## zinc blende ZnS (F-43m, cubic), sulfur divacancy (v(S)–v(S)), charge 0, atom: Zn with 3 S at 2.26 to 2.27 Å, 2.7 Å from the defect
HSE06 ΔSCF on r2SCAN geometries results
remark: such values missed their lab check, which had only other elements
core-level Zn 2p binding-energy shift (relative to the perfect crystal): 0.59 eV

## amorphous In3GaZn2O8 capped with amorphous Al2O3, Zn atom (bonded to 4 O at 1.92 to 2.26 Å; 2.6 Å from the defect's centre; 0.9 Å into the amorphous In3GaZn2O8 from the interface) at an O vacancy (charge +2; 0.4 Å into the amorphous Al2O3 from the interface) in a stack
PBEsol ΔSCF on HSE06 geometries results
remark: atoms' shifts narrowly missed their lab check; one small model of the interface; includes a wider rearrangement of the stack
core-level Zn 2p binding-energy shift (relative to the same atom without the defect): 0.18 eV
initial-state part of the Zn 2p shift (relative to the same atom without the defect): 0.18 eV
final-state (screening) part of the Zn 2p shift (relative to the same atom without the defect): 0.00 eV

## amorphous In-Zn-O with In:Zn = 1:1, Zn atom (neighbours O at 1.86, 1.87 and 1.95 Å; nearest metal Zn at 2.56 Å; 2.09 Å from the defect) at an O vacancy (charge +2; the missing O was bonded to 1 In and 2 Zn; nearest metals Zn at 2.1 Å, Zn at 2.1 Å, In at 2.5 Å, In at 3.4 Å and Zn at 3.5 Å)
r2SCAN ΔSCF results
remark: not checked against measurements; a learned potential made the glass; without the cell's charged background, about 0.2 eV higher per unit of positive charge
core-level Zn 2p binding-energy shift (relative to its element's mean in the defect-free film): 1.03 eV

## amorphous In-Zn-O with In:Zn = 1:5, Zn atom (neighbours O at 1.95, 1.97 and 1.98 Å; H at 1.66 Å; nearest metal Zn at 2.92 Å; 1.66 Å from the defect) at an O vacancy with one H 2.6 Å away (charge +1; as H on metal; the missing O was bonded to 1 In and 3 Zn; the metals nearest to the vacant site are Zn at 2.4 Å, Zn at 2.6 Å, Zn at 2.7 Å, In at 2.9 Å and Zn at 3.1 Å)
LAK ΔSCF on r2SCAN geometries results
remark: not checked against measurements; a learned potential made the glass; includes a lasting rearrangement of the glass; without the cell's charged background, about 0.2 eV higher per unit of positive charge
core-level Zn 2p binding-energy shift (relative to its element's mean in the defect-free film): 0.46 eV

## amorphous oxide with a metal composition of In:Ga:Zn = 2:1:2, Zn atom (neighbours O at 1.92, 1.96 and 1.97 Å; H at 1.87 Å; nearest metal In at 2.96 Å; 1.87 Å from the defect) at an O vacancy holding one H (charge +1; as H on metal; the missing O was bonded to 2 In and 1 Zn; nearest metals In at 2.0 Å, Zn at 2.1 Å, In at 2.1 Å, Zn at 2.9 Å and Ga at 3.6 Å)
r2SCAN ΔSCF results
remark: not checked against measurements; a learned potential made the glass; without the cell's charged background, about 0.2 eV higher per unit of positive charge
core-level Zn 2p binding-energy shift (relative to its element's mean in the defect-free film): 0.68 eV

## amorphous Ga-Zn oxide (Ga:Zn = 1:2), Zn atom (neighbours O at 1.81, 1.84 and 2.04 Å; nearest metal Zn at 2.79 Å; 2.12 Å from the defect) at an O vacancy (charge +2; the missing O was bonded to 1 Ga and 3 Zn; nearest metals Zn at 2.1 Å, Zn at 2.3 Å, Zn at 2.5 Å, Ga at 3.1 Å and Zn at 3.3 Å)
LAK ΔSCF on r2SCAN geometries results
remark: not checked against measurements; a learned potential made the glass; includes a lasting rearrangement of the glass; without the cell's charged background, about 0.2 eV higher per unit of positive charge
core-level Zn 2p binding-energy shift (relative to its element's mean in the defect-free film): 0.74 eV

## amorphous oxide with a metal composition of In:Ga:Zn = 1:3:6, Zn atom (with a share of the trapped electrons; neighbours O at 1.98, 2.01 and 2.16 Å; nearest metal Zn at 2.55 Å; 1.67 Å from the defect) at an O vacancy (charge 0; the missing O was bonded to 1 In, 1 Ga and 2 Zn; nearest metals Zn at 1.6 Å, Zn at 1.7 Å, In at 2.2 Å, Ga at 2.4 Å and Zn at 2.8 Å)
r2SCAN ΔSCF results
remark: not checked against measurements; a learned potential made the glass
core-level Zn 2p binding-energy shift (relative to its element's mean in the defect-free film): 0.00 eV

## amorphous InGaZn4O7 capped with amorphous HfO2, Zn atom (bonded to 3 O at 1.94 to 2.10 Å and 1 Zn at 2.61 Å; 1.7 Å from the defect's centre; 2.6 Å into the amorphous InGaZn4O7 from the interface) at an O vacancy (charge 0; 2.7 Å into the amorphous InGaZn4O7 from the interface) in a stack
PBEsol ΔSCF on HSE06 geometries results
remark: atoms' shifts narrowly missed their lab check; one small model of the interface
core-level Zn 2p binding-energy shift (relative to the mean line inside the amorphous InGaZn4O7 without the defect): -0.03 eV
initial-state part of the Zn 2p shift (relative to the mean line inside the amorphous InGaZn4O7 without the defect): 0.55 eV
final-state (screening) part of the Zn 2p shift (relative to the mean line inside the amorphous InGaZn4O7 without the defect): -0.58 eV